Simulation summary

At the rev-vdW-DF2//r2SCAN+rVV10 level, the reaction O-H* + O-P(NMe2)2* → (O)2P(NMe2)* + HNMe2 (later ligand exchange; following O-H* + P(NMe2)3 → O-P(NMe2)2* + HNMe2; the grafted P is bonded to one O of the surface) on amorphous SiO2 with 4.1 × 10¹⁴ OH groups/cm² (simulation box cross-sectional area: 1.45 nm2) (remark: r2SCAN+rVV10 missed its lab check on barriers; a lower path may exist; one patch of a glass that a learned potential made) shows an activation energy Ea of 1.02 eV and a transition-state energy relative to the adsorbed products of 1.45 eV.

At the HSE06-D3(BJ)//r2SCAN+rVV10 level, the etch step (*Ge)2(*GeH)GeF + F(g) → (*Ge)2GeF2 + *GeH• (F• breaking the Ge-Ge dimer bond) on Ge(100)-(2×1):H with one H on each dimer atom (periodic surface cell, 1.28 nm² in area) (remark: this method missed its lab check on barriers; a barrierless path may exist; its electronic state is in doubt; semilocal DFT tends to lower or remove radicals' barriers) shows an activation barrier relative to the initial state of 0.23 eV, a transition-state energy vs. reactants at infinite separation of -2.54 eV and a reverse barrier of 0.64 eV.

At the HSE06-D3(BJ)//r2SCAN+rVV10 with a ωB97M-V cluster correction level, the etch step (*Si)2(*SiH)SiF + HF(g) + H2O(g) → (*Si)2SiF2 + *SiH2 + H2O(g) (HF breaking the Si-Si dimer bond, with H2O as the proton's relay; biaxially strained by +2%) on Si(100)-(2×1), with one H on each dimer atom (1.23 nm² cell) (remark: r2SCAN+rVV10 missed its lab check on barriers; a higher saddle may lie on the way; the saddle covers only part of the step) shows an activation barrier relative to the adsorbed reactants of 1.13 eV.

According to ωB97M-V//r2SCAN+rVV10, the reaction N-H* + FeCp2 → N-Fe(C5H5)* + CpH (first ligand exchange) on β-Si3N4(0001) surface with 6.0 NH2/nm² and 6.0 NH/nm² (slab model with a 1.50 nm² lateral cell) (remark: r2SCAN+rVV10 missed its lab check on barriers; a spin crossing wasn't calculated; its electronic state is in doubt) has an activation barrier relative to the adsorbed state of 2.80 eV, a saddle-point energy relative to the separated reactants of 2.23 eV, a barrier for the back reaction of the adsorbed products of 0.94 eV and an effective energy barrier including the desorption step (largest climb from any state to any later state) of 2.80 eV.

According to HSE06-D3(BJ)//r2SCAN+rVV10, the reaction O-H* + SiMe2(OMe)2 → O-SiMe2(OMe)* + MeOH (first ligand exchange) on hydroxylated α-Al2O3(0001) (15.3 bridging OH nm⁻²) (simulation box cross-sectional area: 1.37 nm2) (remark: r2SCAN+rVV10 missed its lab check on barriers; a higher saddle may lie on the way) has an energy barrier relative to the adsorbed reactants of 1.39 eV, a relative energy of the TS (separated reactants = 0) of 0.49 eV, a transition-state energy relative to the adsorbed products of 1.45 eV and an overall Ea (max. rise from any state to a later state, incl. desorption) of 1.39 eV.

According to r2SCAN+rVV10, the reaction AsH2C(CH3)3(g) → AsHC(CH3)3* + H* (dissociative adsorption) at two atoms of one trimer (bare As and bare As) on bare GaAs(111)B surface in its (2×2) phase (slab model with a 1.66 nm² lateral cell) (remark: this method missed its lab check on barriers) has an activation barrier relative to the adsorbed state of 1.95 eV, a saddle-point energy relative to the separated reactants of 1.53 eV, a reverse barrier of 1.97 eV and an Ea,overall (largest energy increase from any state to a later one) of 1.95 eV.